Calculated properties

At the RPBE//r²SCAN+rVV10 level, the ligand transfer F* + AlCl(CH3)2 → Cl* + AlF(CH3)2, which hands Cl to a top Si atom (originally bonded to 3 O and 1 F) on a-SiO2 with 4.1 F/nm² (1.45 nm² cell) (remark: r2SCAN+rVV10 missed its lab check on barriers; a higher saddle may lie on the way; one patch of a glass that a learned potential made) shows a barrier height measured from the adsorbed state of 0.68 eV, a transition-state energy vs. reactants at infinite separation of 0.81 eV and a max_(i<j) (E_j − E_i) along the reaction path, including desorption of 0.81 eV.